Calculated properties

- Mg2Zn2SSe3 in Pmm2: DFT-r2SCAN enthalpy of formation -1.18 eV/atom